Simulation summary

crystal; space group; system; functional; ionisation energy [eV]; experimental value
orthorhombic HfNbO4; Pmmn; (0 1 0) slab, film thickness 7.2 Å; optB86b-vdW; 3.59; -
LaAgZnAs2; P3m1; (11-20) surface, 4.3 Å film; DFT (PBEsol); 4.02; -
tetragonal SnSi2; I41/amd; (1 0 0) slab, H-terminated 4.1 Å slab; WC; 4.71; -
orthorhombic lanthanum scandium oxide; Pnma; (0 0 1) slab, film thickness 11.3 Å; DFT (PBEsol); 5.59; -
low quartz (silicon(IV) oxide); -; (0001) slab, film thickness 10.9 Å; DFT (PBEsol); 8.35; SiO2 (amorphous): ionisation energy = 9.4 eV
tetragonal LaSi2NbO8; I-4m2; (1 0 0) slab, film thickness 10.4 Å; DFT (PBE); 6.90; -
rutile SnO2; P42/mnm; (001) surface, 4.8 Å film; PBE0@PBE; 8.02; SnO2 (P42/mnm): ionisation energy = 8.6 eV
rhombohedral chromic bromide; -; 2D slab, 2 ML; r²SCAN+rVV10; 6.90; -
trigonal In2AsSb; P3m1; (11-20) slab, film thickness 9.0 Å; DFT (PBE); 4.90; -
hexagonal KSn2AsBr2; P-6m2; (11-20) slab, film thickness 8.3 Å; hybrid DFT (HSE06); 4.26; -
β-trisilicon tetranitride; -; (0001) slab, film thickness 5.8 Å; DFT (PBEsol); 6.23; -
GeS; -; sheet; LAK; 5.23; -